Computed values

[PBEsol] α-cristobalite SiO2(101) with 4.9 single silanols per nm², band of the antisymmetric deformation of CH3 bonded to Ga (4 modes per cell) at the reacting site after the step Hf-O-H* + GaMe3 → Hf-O-GaMe2* + CH4 (earlier: HfCl4 binds at O-H and loses Cl as HCl, then H2O replaces the grafted group's Cl with OH, releasing HCl (three times)), 1.6 nm² cell (remark: not checked against measurements; the product may have lower forms; rough, from few k-points): in-plane IR intensity per cell (x + y) = 5.1 km/mol
[r2SCAN+rVV10] (2×1) Si(001) with H termination everywhere else, band of the umbrella of CH3 bonded to Ge (one mode per cell) at the reacting site after the step SiH3CH3(g) → SiH3* + CH3* (at neighbouring atoms of two dimers in one row (bare Ge and bare Ge)), 2.4 nm² cell (remark: not checked against measurements; the product may have lower forms): IIR per cell (E ⊥ surface) = 1.4 km/mol
[PBEsol] β-Si3N4(0001) with 6.0 NH2 and 6.0 NH per nm², band of the N-H stretch of weakly hydrogen-bonded NH bonded to Hf and Si (one mode per cell) at the reacting site after the step N-Hf(NH2)(NEtMe)2* + NH3 → N-Hf(NH2)2(NEtMe)* + HNEtMe (earlier: Hf(NEtMe)4 binds at N-H and loses NEtMe as HNEtMe, then NH3 replaces the grafted group's NEtMe with NH2, releasing HNEtMe), 1.5 nm² cell (remark: not checked against measurements; the product may have lower forms; rough, from few k-points): in-plane IR intensity per cell (x + y) = 70 km/mol